DFT-r2SCAN predicts that ilmenite-type nickel(II) titanate has a density of 5.13 g/cc, an E_compound − E_competing phases of -7 meV/atom and a crystal binding energy relative to isolated atoms of 6.05 eV atom⁻¹. As measured, NiTiO3 (R-3) has a density of 5.08 g/cm³.

DFT-HSE06 gives AgZn2GaTe4 (I-42m) a theoretical direct band gap of 1.72 eV and a theoretical E_g (with SOC) of 1.45 eV.

r2SCAN+rVV10 predicts that BaGeN2 (Cmce, No. 64) has a mean atomic volume of 16.4 Å3/atom.

DFT-r2SCAN gives CsZr10O4N8 (P2_1/m, No. 11) a magnetic moment of 0.00 μB/atom.

DFT-r2SCAN predicts that Hf2V3N5 (C2/m, No. 12) has a maximum local magnetic moment of 1.77 μ_B and a magnetic polarization J of 0.00 T.

r2SCAN+U predicts that TiV19O20 (P-1, No. 2) has a density of 5.46 g/cc and an E_compound − E_competing phases of 36 meV/atom.

DFT-r2SCAN predicts that Cu2VI5 (Cm, No. 8) has a formation energy from the elements of -0.45 eV atom⁻¹.

DFT-r2SCAN predicts that HfZr4C4 (I4/m) has a theoretical E_g of 0.00 eV.

DFT-r2SCAN predicts that La6ThUO8Te5 (I4mm, No. 107) has a mean atomic volume of 22.1 Å3/atom.

DFT-r2SCAN gives Mg4NiO5 (C2/c, No. 15) a maximum local magnetic moment of 1.61 μ_B, a magnetic polarization J of 0.00 T and a min(E_non-FM) − E_FM of -44 meV per magnetic atom.

DFT-r2SCAN predicts that LiCdAl3Si3O12 (P-3) has a mean atomic volume of 12.3 Å3/atom.

DFT-r2SCAN predicts that CsZr12Sb8N8 (R-3m, No. 166) has a density of 6.11 g/cc, an E_compound − E_competing phases of 115 meV/atom, a crystal binding energy relative to isolated atoms of 5.66 eV atom⁻¹ and a total DOS at the Fermi energy of 0.28 per eV per atom.